Calculated properties

Formula, Symmetry, Method, Remark, Basal-plane ρ_e-ph at room temperature [uOhm cm], Phonon-limited resistivity along the c axis at room temperature [uOhm cm], Electron-phonon coupling constant λ, Electron mean free path at room temperature [nm]
hafnium copper aluminum silicide Hf3CuAl3Si2, #189, PBEsol, doubtful, 65.18, 64.63, 0.156, 9.559
V3Pd4, P6/mmm, PBEsol, -, 31.86, 23.95, 0.533, 3.992